Simulation summary

formula, symmetry, functional, remark, total magnetic moment per atom [μB/atom]
CrMn2Ni, P4/mmm, optB88-vdW, doubtful, 1.05